| formula | system | method | remark | log₁₀(r(oxidised Cu)/r(SiO₂)), T = 250 °C | log₁₀(r(oxidised Cu)/r(SiO₂)), T = 400 °C | log₁₀(r(oxidised Cu)/r(SiO₂)), T = 550 °C |
|---|---|---|---|---|---|---|
| Cu2O(100) with 5.6 bridging OH per nm² (a model of copper's native oxide) versus amorphous SiO2 with 4.1 OH per nm² | initial uptake of MoOF4 with no inhibitor, precursor at 10 Pa | transition-state theory on r2SCAN+rVV10 (no better than guessing on published processes) | this method missed its lab check on sticking probabilities; first steps on ideal surfaces, not a film's selectivity; one patch of a glass that a learned potential made; the slab has a lower form; this approach missed its lab check on selectivity | 0.0 | 0.5 | 1.1 |